Calculated properties

- Sc2Ni12P7 [P-6]: r2SCAN formation energy -0.80 eV/atom